Computed values

Task: estimate the HSE06 hybrid DFT result for LaNi2ScSn2 in P-3m1, no. 164.
Answer: calculated band gap 0.00 eV

Q: What does DD-RSH-CAM give for Ruddlesden-Popper barium orthostannate ((001)-plane biaxial strain: -0.8%)?
A: The calculated band gap is 5.81 eV.